Formula & Case & Method & Remark & log10(k∞,max/s⁻¹) at 200 °C & log10(k∞,max/s⁻¹) at 300 °C & log10(k∞,max/s⁻¹) at 400 °C \\
\hline
gas-phase reaction TiCpCl3 → TiCl3 + Cp & - & a collision-limit estimate on CCSD(T)//PBE0-D3(BJ) & not checked against measurements & -15.3 & -9.0 & -4.6 \\
gas-phase reaction NbCl4 → NbCl3 + Cl & - & a collision-limit estimate on ωB97M-V//PBE0-D3(BJ) & not checked against measurements & -26.4 & -18.8 & -13.5 \\
the gas-phase reaction InH2(NMe2) → InH2 + NMe2 & - & a collision-limit estimate on ωB97M-V//PBE0-D3(BJ) & not checked against measurements & -10.5 & -5.5 & -1.9 \\
gas-phase reaction SnH3(OH) → SnH3 + OH & - & a collision-limit estimate on PBE0-D3(BJ) & not checked against measurements & -23.1 & -16.1 & -11.2 \\
gas-phase reaction ZnH(OiPr) → Zn(OiPr) + H & - & a collision-limit estimate on ωB97M-V//PBE0-D3(BJ) & not checked against measurements & -21.3 & -14.7 & -10.0 \\
gas-phase reaction Co(CF3)(CO)4 → Co(CF3)(CO)3 + CO & - & a collision-limit estimate on PBE0-D3(BJ) & not checked against measurements; a ground state's spin is unsure & 4.4 & 6.9 & 8.7 \\
the gas-phase reaction AsEt2 → AsEt + Et & - & a collision-limit estimate on PBE0-D3(BJ) & not checked against measurements & -6.2 & -1.6 & 1.6 \\
gas-phase reaction Mo(CO)5(PMe3) → Mo(CO)4(PMe3) + CO & - & a collision-limit estimate on CCSD(T)//PBE0-D3(BJ) & not checked against measurements & -0.4 & 2.8 & 5.0 \\
the gas-phase reaction GeMe3(SiCl3) → GeMe3 + SiCl3 & - & a collision-limit estimate on CCSD(T)//PBE0-D3(BJ) & not checked against measurements & -16.9 & -10.5 & -6.0 \\
gas-phase reaction Fe(chd)(CO)3 → Fe(chd)(CO)2 + CO & chd: 1,3-cyclohexadiene & a collision-limit estimate on PBE0-D3(BJ) & not checked against measurements; a ground state's spin is unsure & -3.4 & 0.5 & 3.1 \\
gas-phase reaction BiBr → Bi + Br & - & a collision-limit estimate on r2SCAN-D4//PBE0-D3(BJ) & not checked against measurements; spin-orbit coupling is treated only roughly & -13.9 & -8.9 & -5.4 \\
gas-phase reaction Ti(OH)(OMe)3 → Ti(OH)(OMe)2 + OMe & - & a collision-limit estimate on r2SCAN-D4//PBE0-D3(BJ) & not checked against measurements & -24.2 & -16.6 & -11.2 \\